DFT results

C at the (20$\bar{2}$1)[1$\bar{2}$10] symmetric tilt boundary in hexagonal close-packed Ru, interstitial segregant, 4.18 atoms/nm² of boundary
functional: DFT (r2SCAN)
minimum C-Ru internuclear distance: 2.05 Å
Bader charge q$_{B}$ of the C impurity: -0.81 e
dilation normal to the GB plane relative to the clean GB: 0.17 Å